Crystal & Symmetry & Case & Functional & Remark & Result \\
\hline
bare RuAl(110) surface & - & surface Al atom (bonded to 6 Ru and 2 Al, and to N and Si of the adsorbate; 0.2 Å above the adsorbate-free surface's top heavy atom) beside reacted SiH3(NMe2) (split into C2H7NSi (on Al and Ru) and 2 × H (on Ru)), coverage 1.00 × 10¹⁴ cm⁻² & r2SCAN ΔSCF on r2SCAN+rVV10 geometries & its lab check passed, but had no case like this; other products may be lower & core-level Al 2p3/2 binding-energy shift (relative to the substrate's own line) 0.64 eV; initial-state part of the Al 2p3/2 shift (relative to the substrate's own line) 0.70 eV; final-state (screening) part of the Al 2p3/2 shift (relative to the substrate's own line) -0.06 eV \\
gas-phase reaction Si(CH3)2(N(CH3)2)2 + Si(OCH3)(OSiH3)3 → Si(CH3)2(N(CH3)2)(OSi(OSiH3)3) + N(CH3)3 & - & second reactant: a molecular model of a methoxy group; surface modeled: silica & ωB97X-D3(BJ) & - & reaction entropy at 298 K and 1 bar -69.9 J/(mol K); zero-point contribution to the reaction enthalpy 6.0 kJ/mol \\
clean (10-10) surface of GaN & - & reaction In (adatom) + Ga (top layer) → In (top layer) + Ga (adatom) (an adatom's exchange into the top layer), periodic surface cell, 1.32 nm² & transition-state theory on r2SCAN+rVV10 & not checked against measurements & log10 of the rate constant of crossing the barrier in s⁻¹ (700 °C) 2.5; log10 of the rate constant of crossing the barrier in s⁻¹ (900 °C) 4.3; log10 of the rate constant of crossing the barrier in s⁻¹ (1100 °C) 5.5 \\
reactant complex of the gas-phase reaction Hf(CH3)2Cp2 + Si(O)(OSiH3)2 → Hf(OSi(CH3)(OSiH3)2)(CH3)Cp2 & - & singlet; second reactant: a molecular model of a silanone, which is an Si=O; surface modeled: silica & ωB97X-D3(BJ) & - & Hf-C distance (bond that the reaction breaks) 2.46 Å; Hf-C Mayer bond order (bond that the reaction breaks) 0.63; Hf-O distance (bond that the reaction forms) 4.42 Å; Hf-O Mayer bond order (bond that the reaction forms) 0.02; Si-C distance (bond that the reaction forms) 1.94 Å; Si-C Mayer bond order (bond that the reaction forms) 0.83 \\
α-cristobalite SiO2(101) surface with a single-silanol density of 4.9 nm⁻² & - & reaction O-Hf(OEt)3* → O-HfH(OEt)2* + MeCH=O (β-hydride elimination; following O-H* + Hf(OEt)4 → O-Hf(OEt)3* + EtOH; the grafted Hf is bonded to one O and one OH of the surface), periodic surface cell, 1.63 nm² & transition-state theory on ωB97M-V//r2SCAN+rVV10 & not checked against measurements; the products lie above the transition state; the saddle may be that of another motion & log10 of the rate constant of crossing the barrier in s⁻¹ (100 °C) -12.5; log10 of the rate constant of crossing the barrier in s⁻¹ (200 °C) -7.2; log10 of the rate constant of crossing the barrier in s⁻¹ (300 °C) -3.7; log10 of the rate constant of crossing the barrier in s⁻¹ (400 °C) -1.3 \\
aluminum (Al) & Fm-3m, no. 225 & Ni substituting for Al at the unstable stacking fault for 1/6[11-2] slip on (111) & RPBE on r2SCAN geometries & not checked against measurements & segregation energy (on the site nearest the fault plane, negative if bound) 0.012 eV; segregation energy (on the lowest site near the fault, negative if bound) -0.032 eV \\
aqueous hydrolysis of the silicon–nitrogen bond by H2O in silicon nitride modeled as the Si(NH2)2F-NHSiH3 cluster & - & +3 explicit H2O, pure H2O, associative & r2SCAN-D4/SMD//B3LYP-D4 & this method missed its lab check; the change with temperature is unreliable; ωB97M-V's Si-N barriers are far below those from measured etch rates & log10 of the Eyring rate per bond in s⁻¹ (80 °C, in pure water) 5.2; log10 of the Eyring rate per bond in s⁻¹ (160 °C, in pure water) 4.6 \\
SiFCH3* dissociation to CH3* + SiF* on Si-terminated TiSi2 (C54) (111) & - & - & rev-vdW-DF2 & not checked against measurements & reaction energy (each species adsorbed separately) 0.49 eV \\
beta-silicon nitride & - & germanium–silicon defect pair (Ge_Si–Si_N), charge +3, Cs symmetry, atom: the defect's Si, with 4 N and 1 Si as neighbours & r²SCAN & - & on-site force constant (stiffest axis, with all other atoms held) 52.3 eV/Å²; on-site force constant (middle axis, with all other atoms held) 32.1 eV/Å²; on-site force constant (softest axis, with all other atoms held) 24.3 eV/Å² \\
4H polytype of SiC (P6₃mc) with aluminum substituted for 6.25% of its carbon atoms (3.0×10²¹ dopants per cm³) & - & ordered array of neutral impurities on hexagonal (h) sites, 4 nearest-neighbor Si, pure host's r2SCAN lattice, local symmetry 3m, spin-orbit coupling neglected & LAK on r2SCAN geometries & not checked against measurements; another form is close in energy, and other methods may prefer it & calculated mean energy of the third-lowest minority-spin impurity band in the gap (above the valence band edge) 2.42 eV; calculated bottom of the third-lowest minority-spin impurity band in the gap (above the valence band edge) 1.47 eV; calculated top of the third-lowest minority-spin impurity band in the gap (above the valence band edge) 3.15 eV; filling of the third-lowest minority-spin impurity band in the gap 41 %; share on Al of the third-lowest minority-spin impurity band in the gap 25 %; share on Al's neighbors of the third-lowest minority-spin impurity band in the gap 39 % \\
gaseous HfCl4(py)⁻ & - & doublet, anion of: tetrachloro(pyridine)hafnium & ωB97X-D3(BJ) & - & highest Hirshfeld spin population on one Cl atom 0.01; Hirshfeld spin population on the pyridine ligand 0.88 \\
the gas-phase dissociation CaCl2⁻ → CaCl + Cl⁻ & - & - & ωB97M-V//ωB97X-D3(BJ) & not checked against measurements & dissociation energy at 0 K 2.36 eV \\